| crystal | space group | system | functional | remark | result |
|---|---|---|---|---|---|
| Rh2O3(II)-type Al2O3 | - | Cl_O center, position 8d, fractional coordinates 0.15, 0.39, 0.4, growth limit with the lowest E_form for this defect | r²SCAN with HSE06 band edges | further charges may be stable | formation energy with Fermi level in mid gap 3.06 eV |
| Ge4SeS3(-112) slab | P-1 | outermost layer 2 S, subsurface Se, from the bulk band edges | HSE06 | - | electron affinity 3.9 eV |
| CuMnVO4 | Cmcm | - | r²SCAN+U | - | nearest neighbours (V–O) 1.71 Å; nearest neighbours (Cu–O) 1.90 Å; nearest neighbours (Mn–O) 2.16 Å |
| Mg3HgSe4 | P-43m | interstitial Se | r²SCAN+rVV10 with HSE06 band edges | - | unpaired electrons (charge +2) 0.00; unpaired electrons (charge +1) 1; unpaired electrons (charge 0) 0.00 |
| Gd2Si0.5Ge0.5O5 | P21/c | random alloy | r²SCAN | - | mean nearest neighbour distances (Si–O) 1.64 Å; mean nearest neighbour distances (Ge–O) 1.75 Å |
| AlHg2CuS4 | I-4 | V_S center, under the most favorable growth conditions for the defect | r²SCAN with HSE06 band edges | further charges may be stable | formation energy with Fermi level in mid gap 1.55 eV |
| alpha-Ga4GeO8(20-1) slab | - | outermost layer O, subsurface Ga | r²SCAN | - | surface energy 0.9 J/m2 |
| SrMgAu2Ga2 | P-3m1 | (0001) surface, ending in half a plane of Sr over Ga | r²SCAN | - | outer atoms move out from slab middle (Sr) -0.32 Å |